| formula | symmetry | case | method | defect formation enthalpy ΔH_f [eV] |
|---|---|---|---|---|
| monoclinic MgSn2HgTe4 | P2/m, monoclinic | neutral missing mercury atom (V_Hg), 32 atoms per supercell, pure elements as reference | PET-OMat-S (machine-learned potential) | 0.1 |